First-principles data

When the band of the bend of OH bonded to Si (mixed with the Si-O stretch of OH bonded to Si; motion of the slab's own bonds; the higher in wavenumber of 2 such; 3 modes per cell) at the reacting site before the step O-SiMe3* + Si2Cl6 → O-Si(SiCl3)Cl2* + SiMe3Cl (earlier: SiMe3(NMe2) binds at O-H and loses NMe2 as HNMe2; SiCl3 = trichlorosilyl) on OH-terminated α-cristobalite SiO2(101) with 4.9 single Si-OH groups per nm² (1.6 nm² surface cell) is calculated with PBEsol (remark: not checked against measurements; rough, from few k-points), the IR intensity per cell summed over both in-plane directions is 270 km/mol.
When the band of the wag of SiH2 bonded to two Ge (one mode per cell) at the reacting site before the step SiH2* → SiH* + H* (bridging neighbouring atoms of two dimers in one row (Ge and Ge)) on 1 ML Ge/Si(001)-2×1, otherwise clean (2.4 nm² surface cell) is calculated with r2SCAN+rVV10 (remark: not checked against measurements), the out-of-plane IR intensity per cell is 0.0 km/mol.
When the band of the C-C stretch of CH bonded to two C and Ru (mixed with the bend of CH bonded to two C and Ru; 2 modes per cell) at the reacting site after the step N-H* + Ru(EtCp)(dmpd) → N-Ru(EtCp)* + Hdmpd (dmpd = 2,4-dimethylpentadienyl) on (0001) surface of β-Si3N4 bearing 6.0 NH2 and 6.0 NH per square nanometer (1.5 nm² surface cell) is calculated with PBEsol (remark: not checked against measurements; the product may have lower forms; rough, from few k-points), the IR intensity per cell summed over both in-plane directions is 4.0 km/mol.
When the band of the scissor of NH2 bonded to two Mo (one mode per cell) at the reacting site after the step NH3 → NH2* + H* (NH3 dissociates at a bond to H) on θ_O = 0.5 ML on Mo(110), threefold hollow sites, (2×1) (1.1 nm² surface cell) is calculated with PBEsol (remark: not checked against measurements; the product may have lower forms), the out-of-plane IR intensity per cell is 34 km/mol.